1. amorphous In-Zn oxide (In:Zn = 5:1), In atom (bonded to 5 O; 3.82 Å from the defect) at interstitial H (charge +1; as a hydroxyl; nearest metals In at 2.6 Å, In at 2.7 Å, In at 2.8 Å, In at 2.9 Å and In at 3.1 Å): LAK on r²SCAN geometries (remark: such values missed their lab check, which had only other elements; a learned potential made the glass) ¹¹⁵In quadrupole coupling C_Q (eQV_zz/h) -180 MHz
2. indium zinc oxide (amorphous, 2 In per 1 Zn), In atom (bonded to 5 O; 2.87 Å from the defect) at interstitial H (charge -1; as H on metal; nearest metals Zn at 1.6 Å, Zn at 1.7 Å, In at 2.9 Å, In at 3.3 Å and Zn at 3.6 Å): LAK on r²SCAN geometries (remark: such values missed their lab check, which had only other elements; a learned potential made the glass; usually not the lowest form at this charge; includes a lasting rearrangement of the glass) ¹¹⁵In quadrupole coupling C_Q (eQV_zz/h) 229 MHz
3. indium gallium oxide (amorphous, 2 In per 1 Ga), In atom (bonded to 6 O at 2.07 to 2.43 Å), defect-free quenched configuration #4: r2SCAN (remark: such values missed their lab check, which had only other elements; a learned potential made the glass) ¹¹⁵In quadrupole coupling C_Q (eQV_zz/h) 220 MHz, electric field gradient asymmetry parameter 0.69
4. amorphous In-Ga oxide (In:Ga = 3:1), In atom (bonded to 5 O; to 6 O without the defect; 2.88 Å from the defect) at interstitial H (charge -1; as H on metal; nearest metals In at 1.8 Å, In at 1.9 Å, In at 2.9 Å, In at 3.2 Å and In at 3.3 Å): HSE06 on r²SCAN geometries (remark: such values missed their lab check, which had only other elements; a learned potential made the glass; usually not the lowest form at this charge) ¹¹⁵In quadrupole coupling C_Q (eQV_zz/h) -210 MHz
5. indium gallium oxide (amorphous, 1 In per 1 Ga), In atom (bonded to 5 O; 3.56 Å from the defect) at an O vacancy (charge +2; the missing O was bonded to 1 In and 2 Ga; nearest metals Ga at 2.1 Å, In at 2.3 Å, Ga at 2.4 Å, Ga at 3.0 Å and In at 3.5 Å): r2SCAN (remark: such values missed their lab check, which had only other elements; a learned potential made the glass) ¹¹⁵In quadrupole coupling C_Q (eQV_zz/h) -241 MHz, electric field gradient asymmetry parameter 0.62